DFT results

rhombohedral B$_4$PAs$_2$Sb(11$\bar{2}$0) surface (space group R3m), 3.4 Å thin film | LDA | ionisation energy 5.6 eV
hexagonal CsRbNaAs (space group P6$_3$mc) | HSE06 | mixing enthalpy with respect to P63/mmc Rb$_2$NaAs and P63/mmc Cs$_2$NaAs 6.234 meV/atom